{"compound": "La₆Bi₂Te₃Se", "space_group": "C2/m", "method": "r²SCAN+rVV10", "average net Bader charge per La atom [e]": 1.52, "average net Bader charge per Bi atom [e]": -1.63, "average net Bader charge per Te atom [e]": -1.42, "average net Bader charge per Se atom [e]": -1.59}
{"compound": "Mg₂Ir₂PdZn₅ intermetallic", "space_group": "P4/mbm", "method": "r²SCAN", "average net Bader charge per Mg atom [e]": 1.59, "average net Bader charge per Ir atom [e]": -1.76, "average net Bader charge per Pd atom [e]": -0.50, "average net Bader charge per Zn atom [e]": 0.17}
{"compound": "Eu₇Au₃ intermetallic", "space_group": "P6₃mc", "method": "r²SCAN", "average net Bader charge per Eu atom [e]": 0.83, "average net Bader charge per Au atom [e]": -1.93}
{"compound": "MgRuZn₃ intermetallic", "space_group": "P2/m", "method": "r²SCAN", "average net Bader charge per Mg atom [e]": 1.58, "average net Bader charge per Ru atom [e]": -1.01, "average net Bader charge per Zn atom [e]": -0.19}